the asymmetric 43.2° grain boundary (5 -8 4)/(-10 -2 1) (Σ35) in fluorite NiSi2
functional: RPBE
remark: not checked against measurements
grain boundary energy: 0.95 J/m²

the Σ21 (111) twist grain boundary in rock-salt MgO
functional: DFT (PBEsol)
remark: not checked against measurements
grain boundary energy: 1.351 J/m²

Σ61 (954)[-111] symmetric tilt grain boundary in fcc Al
functional: DFT (PBEsol)
remark: the same calculation in r2SCAN missed its lab check
grain boundary energy: 0.530 J/m²

the (111) twin boundary in β-Ga2O3
functional: HSE06 hybrid DFT
remark: not checked against measurements
grain boundary energy: 0.779 J/m²

(22-43)[1-100] STGB in hcp Ti
functional: DFT (PBEsol)
remark: the same calculation in r2SCAN missed its lab check; the boundary is a wide layer
grain boundary energy: 0.649 J/m²

Σ75 (7-51)[11-2] symmetric tilt grain boundary in fcc Ir
functional: r2SCAN meta-GGA
remark: this method missed its lab check
grain boundary energy: 1.757 J/m²
excess volume per area: 0.35 Å

rutile TiO2 (302)[010] symmetric tilt grain boundary
functional: DFT (PBEsol)
remark: not checked against measurements; may depend on the cell's size; a lower structure may exist; the boundary is a wide layer
grain boundary energy: 1.064 J/m²

asymmetric 48.2° grain boundary (5 -7 1)/(-1 -1 1) (Σ15) in fcc Rh
functional: r2SCAN meta-GGA
remark: not checked against measurements; a lower structure may exist
grain boundary energy: 1.44 J/m²

the Σ31 (651)[-111] symmetric tilt grain boundary in bcc Mo
functional: RPBE
remark: the same calculation in r2SCAN missed its lab check
grain boundary energy: 1.618 J/m²

the Σ7 (321)[-111] symmetric tilt grain boundary in L12 Al3Sc
functional: DFT (PBEsol)
remark: not checked against measurements
grain boundary energy: 1.104 J/m²

the asymmetric 50.1° grain boundary (2 -3 0)/(-2 8 -7) (Σ39) in fluorite CoSi2
functional: DFT (PBEsol)
remark: not checked against measurements; a lower structure may exist
grain boundary energy: 1.28 J/m²

Σ29(520) symmetric tilt grain boundary about the [001] axis in fcc Au
functional: RPBE
remark: the same calculation in r2SCAN missed its lab check; may depend on the cell's size
grain boundary energy: 0.346 J/m²

Σ3 (111)[1-10] symmetric tilt grain boundary in diamond-cubic Si
functional: DFT (PBEsol)
remark: not checked against measurements
grain boundary energy: 0.006 J/m²

(312) twin boundary of C11b-structured MoSi2
functional: r2SCAN meta-GGA
remark: not checked against measurements
grain boundary energy: 2.156 J/m²
excess volume per area: 0.33 Å

asymmetric 21.8° grain boundary (1 -5 3)/(1 -17 5) (Σ21) in CsCl-type NiAl
functional: DFT (PBEsol)
remark: not checked against measurements; may depend on the cell's size
grain boundary energy: 1.27 J/m²

the (31-44) twin boundary in hcp Ru
functional: DFT (PBEsol)
remark: the same calculation in r2SCAN missed its lab check
grain boundary energy: 2.251 J/m²

the Σ9 (552)/(-1-12)[1-10] asymmetric tilt grain boundary in CsCl-type RhAl
functional: DFT (PBEsol)
remark: not checked against measurements
grain boundary energy: 1.643 J/m²

(10-11)[1-210] symmetric tilt grain boundary in AlB2-type TiB2
functional: r2SCAN meta-GGA
remark: not checked against measurements
grain boundary energy: 2.985 J/m²
excess volume per area: 0.23 Å

Σ5 (110)/(7-10)[001] asymmetric tilt grain boundary in bcc Nb
functional: RPBE
remark: the same calculation in r2SCAN missed its lab check; may depend on the cell's size
grain boundary energy: 1.246 J/m²

the Σ17 (223)[1-10] symmetric tilt grain boundary in bcc W
functional: r2SCAN meta-GGA
remark: this method missed its lab check
grain boundary energy: 2.442 J/m²
excess volume per area: 0.24 Å

Σ17 (530)[001] symmetric tilt grain boundary in C11b WSi2
functional: DFT (PBEsol)
remark: not checked against measurements
grain boundary energy: 1.740 J/m²

Σ11(332)[1-10] STGB in bcc Fe
functional: DFT (PBEsol)
remark: the same calculation in r2SCAN missed its lab check; the boundary has opposed moments
grain boundary energy: 1.560 J/m²

Σ13 (510)[001] symmetric tilt grain boundary in θ-CuAl2
functional: DFT (PBEsol)
remark: not checked against measurements; a lower structure may exist; sensitive to the k-points
grain boundary energy: 0.491 J/m²

asymmetric (-3 1 7)/(0 0 -1) GB with 59° misorientation in MnP-type NiSi
functional: DFT (PBEsol)
remark: not checked against measurements; a lower structure may exist
grain boundary energy: 1.19 J/m²